Simulation summary

compound  symmetry  case  method  remark  result
ZnO  -  Ag_Zn–Li_Zn complex, charge 0, spin 1, about Cs symmetry, nucleus: Li with 4 O at 1.94 to 2.05 Å, part of the defect, 3.36 Å from the atom with the most spin  hybrid DFT (HSE06)  -  isotropic hyperfine constant a(⁷Li) -0.65 MHz; anisotropic ⁷Li hyperfine constant b (A∥ = a + 2b) 0.93 MHz; quadrupole coupling constant χ(⁷Li) -0.11 MHz; integrated spin magnetization in the atom's Voronoi volume -0.001 electrons
MgO  -  Li_Mg–Vac_Mg complex, charge 0, spin 1/2, about C2v symmetry, nucleus: Li with 6 O at 1.90 to 2.23 Å, part of the defect, 2.07 Å from the atom with the most spin  r2SCAN on HSE06 geometries  -  isotropic hyperfine constant a(⁷Li) -5.71 MHz; anisotropic ⁷Li hyperfine constant b (A∥ = a + 2b) 2.53 MHz; quadrupole coupling constant χ(⁷Li) 0.14 MHz; integrated spin magnetization in the atom's Voronoi volume 0.006 electrons
Si  -  Pt_Si–Li_i complex, charge -1, spin 1, about Cs symmetry, nucleus: Li with 1 Pt at 2.45 Å and 9 Si at 2.45 to 2.77 Å, part of the defect, 2.45 Å from the atom with the most spin  hybrid DFT (HSE06)  the ground state is unsure; sensitive to the k-mesh  isotropic hyperfine constant a(⁷Li) 2.24 MHz; anisotropic ⁷Li hyperfine constant b (A∥ = a + 2b) 0.45 MHz; quadrupole coupling constant χ(⁷Li) 0.17 MHz; integrated spin magnetization in the atom's Voronoi volume 0.037 electrons; net s-electron spin within the atom's projector augmented-wave sphere 0.001 electrons; integrated p spin density inside the atomic PAW sphere 0.003 electrons
GaN  -  B_Ga–Li_Ga complex, charge -1, spin 1/2, about C1 symmetry, nucleus: Li with 3 N at 1.95 to 1.96 Å, part of the defect, 2.56 Å from the atom with the most spin  PBEsol on HSE06 geometries  -  isotropic hyperfine constant a(⁷Li) -2.85 MHz; anisotropic ⁷Li hyperfine constant b (A∥ = a + 2b) 1.50 MHz; quadrupole coupling constant χ(⁷Li) -0.36 MHz; integrated spin magnetization in the atom's Voronoi volume 0.015 electrons
α-quartz SiO2  P3221, No. 154  B_Si–Li_i complex, charge -1, spin 1/2, about C1 symmetry, nucleus: Li with 3 O at 1.86 to 2.09 Å, 1 B at 2.42 Å and 1 Si at 2.60 Å, part of the defect, 2.6 Å from the atom with the most spin  PBEsol on HSE06 geometries  this charge is never the stable one  isotropic hyperfine constant a(⁷Li) 43.6 MHz; anisotropic ⁷Li hyperfine constant b (A∥ = a + 2b) 3.76 MHz; quadrupole coupling constant χ(⁷Li) 0.14 MHz; integrated spin magnetization in the atom's Voronoi volume 0.177 electrons
monoclinic HfO2  P21/c, No. 14  La_Hf–Li_i complex, charge +2, spin 1, about C1 symmetry, nucleus: Li with 5 O at 1.80 to 2.26 Å and 3 Hf at 2.51 to 2.78 Å, part of the defect, 2.03 Å from the atom with the most spin  DD-PBE0 on HSE06 geometries  -  isotropic hyperfine constant a(⁷Li) -2.18 MHz; anisotropic ⁷Li hyperfine constant b (A∥ = a + 2b) -0.81 MHz; quadrupole coupling constant χ(⁷Li) 0.20 MHz; integrated spin magnetization in the atom's Voronoi volume -0.008 electrons
C  Fd-3m, No. 227  Li_C center, charge +1, spin 1, about C3v symmetry, nucleus: Li with 10 C at 1.73 to 2.43 Å, part of the defect, 1.73 Å from the atom with the most spin  PBEsol on HSE06 geometries  may be spin-contaminated  isotropic hyperfine constant a(⁷Li) 20.0 MHz; anisotropic ⁷Li hyperfine constant b (A∥ = a + 2b) -4.76 MHz; quadrupole coupling constant χ(⁷Li) -0.15 MHz; integrated spin magnetization in the atom's Voronoi volume 0.182 electrons